cyclo-CCH2CH2CHCCH2CHCH adsorbed on Rh(100) by rev-vdW-DF2 → shortest C-Rh distance (adsorbate C, surface Rh) 2.03 Å, longest carbon-carbon bond length in the adsorbate 1.55 Å